Relaxed structures from a DFT study of a free-standing 0.82 nm diameter [0001] nanowire of VSi2 (P6222); 27 atoms per repeat

They can include metastable forms, forms that only their symmetry keeps from distorting, and reference structures, such as a clean host or a free molecule. Many lattices were held, and may come from another functional.

A wire (18 Si and 9 V atoms), relaxed in PBEsol:
27
Lattice="6.3219 0 0 0 18.9 0 0 -9.45 16.3679" pbc="T F F"
V 1.102 3.767 5.005
V 3.113 5.682 5.005
Si 5.268 4.725 5.53
Si 1.191 1.648 6.162
Si 3.216 3.515 6.196
Si 0.999 5.935 6.196
Si 3.023 7.802 6.162
V 5.337 2.494 7.016
V 5.199 6.955 7.016
Si 1.101 3.724 7.46
Si 3.113 5.726 7.459
Si 3.277 1.381 7.691
Si 0.938 8.068 7.691
Si 5.268 4.725 8.111
V 1.019 1.489 8.625
V 3.196 7.961 8.625
V 3.18 3.701 8.83
V 1.034 5.748 8.83
Si 5.129 2.294 9.547
Si 5.408 7.156 9.547
Si 0.995 3.489 10.043
Si 3.219 5.961 10.042
Si 2.828 1.668 10.297
Si 1.387 7.782 10.297
V 5.269 4.725 10.593
Si 3.117 3.915 11.495
Si 1.098 5.536 11.495

A wire (18 Si and 9 V atoms), relaxed in r2SCAN:
27
Lattice="6.3219 0 0 0 18.9 0 0 -9.45 16.3679" pbc="T F F"
V 1.097 3.736 5.004
V 3.118 5.713 5.004
Si 5.268 4.725 5.491
Si 1.168 1.62 6.171
Si 3.208 3.549 6.209
Si 1.007 5.9 6.209
Si 3.046 7.829 6.171
V 5.317 2.489 7.004
V 5.22 6.961 7.003
Si 1.1 3.696 7.466
Si 3.115 5.754 7.465
Si 3.25 1.392 7.686
Si 0.965 8.058 7.685
Si 5.269 4.725 8.078
V 1.01 1.468 8.649
V 3.205 7.982 8.649
V 3.197 3.713 8.829
V 1.018 5.737 8.828
Si 5.125 2.265 9.541
Si 5.411 7.185 9.54
Si 0.994 3.479 10.026
Si 3.221 5.971 10.026
Si 2.83 1.695 10.316
Si 1.385 7.756 10.316
V 5.268 4.725 10.572
Si 3.108 3.951 11.516
Si 1.106 5.499 11.515

A wire (18 Si and 9 V atoms, net moment 3.6 μB), relaxed in r2SCAN:
27
Lattice="6.3219 0 0 0 18.9 0 0 -9.45 16.3679" pbc="T F F"
V 1.145 3.801 4.927
V 3.12 5.676 4.941
Si 5.289 4.733 5.501
Si 1.184 1.635 6.154
Si 3.23 3.489 6.197
Si 0.99 5.989 6.18
Si 3.03 7.809 6.165
V 5.337 2.45 6.994
V 5.199 6.957 6.989
Si 1.104 3.73 7.428
Si 3.125 5.72 7.462
Si 3.261 1.375 7.64
Si 0.919 8.061 7.685
Si 5.27 4.708 8.083
V 1.022 1.493 8.65
V 3.173 7.973 8.666
V 3.175 3.688 8.812
V 1.029 5.737 8.82
Si 5.109 2.29 9.528
Si 5.431 7.178 9.522
Si 1.041 3.525 10.082
Si 3.148 5.918 10.094
Si 2.833 1.691 10.371
Si 1.366 7.772 10.373
V 5.269 4.738 10.605
Si 3.13 3.89 11.549
Si 1.094 5.551 11.548
